Computed values

Calculations on a W atom (in F5W; bonded to 5 F, and to N of the surface) of the adsorbed product of the step WF6 → WF5* + F* on bare TiN(100) surface (coverage = 0.86/nm2) with r2SCAN+rVV10 (remark: the program warned about the relaxation's electronic state; the product may have lower forms) yield a shortest bond length W-F of 1.88 Å, a longest bond length W-F of 2.03 Å, a bond length W-N (to the surface) of 2.01 Å and a height above the adsorbate-free surface's top heavy atom of 2.0 Å.